monoclinic BaAu₂BiAs in P2₁/m by HSE06 => bandgap calculated with spin–orbit coupling (SOC) 0.00 eV
tetragonal Ti₃Au₄In in P4/mmm by r2SCAN => bandgap calculated with spin–orbit coupling (SOC) 0.00 eV
orthorhombic Rh₃In₂Sb in Cmcm by r2SCAN => bandgap calculated with spin–orbit coupling (SOC) 0.00 eV
BaAg2BiSb in P4/nmm by r2SCAN+rVV10 => bandgap calculated with spin–orbit coupling (SOC) 0.00 eV